DFT results

Q: What does r2SCAN with HSE06 band edges give for interstitial O in Ca3WO6 (P21/c) (in the growth that favours it most) (remark: further charges may be stable)?
A: The formation energy (EF = Eg/2) is 2.03 eV.